## Co₃PdSi₄ (space group R3, rhombohedral), Ga-for-Si substitution (Ga_Si) (next to 6 Co, 1 Pd and 6 Si), with 12.5% gallium
GGA-PBEsol results
lattice constant a: 6.339 Å
lattice constant c: 7.929 Å
mean distance from the doped site to its 13 nearest neighbours: 2.624 Å
change in volume per atom: 1.255 %

## SnSiGe₂ (space group P3m1, trigonal)
r2SCAN+rVV10 results
density of states within about 0.4 eV of the Fermi level: 0.077 states/eV per atom